First-principles data

When a neutral B interstitial defect in Zr2InC (space group R-3m, no. 166) (52 atoms/cell) is calculated with r2SCAN meta-GGA, the max. displacement of host atoms is 0.183 Å.